near-interface oxygen vacancy in a-HfO2/a-In2O3 (3.7 Å into the amorphous In2O3 from interface 1, at a site bonded to 3 In) was studied in TASK (remark: one site in one model; a metastable level in HSE06; the glass itself may hold the carrier; a lower structure may be missing; the same calculation in HSE06 missed its lab check), where its defect level (+2/+1) above EV of a-In2O3 equals 1.86 eV.